clean InP(110), reaction PH2C(CH3)3(g) → PHC(CH3)3* + H* (dissociative adsorption; PHC(CH3)3 goes to the In atom and H to the P atom) at two top atoms that surface each other across a trough (bare In and bare P), 1.47 nm² cell / transition-state theory on HSE06-D3(BJ)//r²SCAN+rVV10 (remark: r2SCAN+rVV10 missed its lab check on barriers) / log10 of the rate constant of crossing the barrier in s⁻¹ (from the adsorbed state, 400 °C): 8.2 / log10 of the rate constant of crossing the barrier in s⁻¹ (from the adsorbed state, 550 °C): 9.0 / log10 of the rate constant of crossing the barrier in s⁻¹ (from the adsorbed state, 700 °C): 9.6
otherwise H-covered GaN(0001), strained by +3.0% in its plane, reaction CH3* + H* → CH4(g) (recombinative desorption) at two neighbouring top atoms (Ga-CH3 and Ga-H), H on three top atoms in four, 1.11 nm² cell / transition-state theory on RPBE//r²SCAN+rVV10 (remark: r2SCAN+rVV10 missed its lab check on barriers) / log10 of the rate constant of crossing the barrier in s⁻¹ (700 °C): 0.9 / log10 of the rate constant of crossing the barrier in s⁻¹ (900 °C): 3.0 / log10 of the rate constant of crossing the barrier in s⁻¹ (1100 °C): 4.4